Simulation summary

* Sn5S6Te4 (space group P3m1), -0.8% biaxial strain in the (0001) plane: r2SCAN+D3(BJ) unit-cell edge length a 3.800 Å, unit-cell parameter c 31.61 Å, ρ_calc 5.447 g/cm³, avg. NN distance r_NN 2.688 Å, minimum first-shell distance around Te 2.880 Å, maximum first-shell bond length around tellurium 2.891 Å
* Pb4HgTe5 (space group I4/mmm), +1% isotropic strain within the (001) plane: r2SCAN unit-cell edge length a 4.629 Å, unit-cell parameter c 32.00 Å, ρ_calc 8.073 g/cm³, avg. NN distance r_NN 3.134 Å, minimum first-shell distance around Pb 3.120 Å, maximum first-shell bond length around lead 3.331 Å
* Zr6TiV3Ag2 (space group I4mm): PBEsol (remark: doubtful) unit-cell edge length a 4.568 Å, unit-cell parameter c 21.36 Å, ρ_calc 7.179 g/cm³, avg. NN distance r_NN 2.860 Å
* In7P4As3 (space group R3m), 29% unlike-species pairs, R3m ordering: HSE06 unit-cell edge length a 4.232 Å, unit-cell parameter c 72.61 Å, ρ_calc 5.097 g/cm³, avg. NN distance r_NN 2.577 Å